the reaction CCCCHO* + O* → CCCCO* + OH* on Ru(10-11) / rev-vdW-DF2 (remark: this method missed its lab check) / activation energy relative to the separately adsorbed reactants 2.03 eV